We ran vdW-DF on Ga6P2AsSb3 [P3m1] and found that its calculated highest occupied to lowest unoccupied eigenvalue gap is 0.000 eV.